[DFT-PBEsol] Sr₂Ge₃Al₅ (P4̄m2, No. 115): resistivity at 300 K = 42 μΩ cm
[DFT (r2SCAN)] BaSrZnGa (R3m): resistivity at 300 K = 112 μΩ cm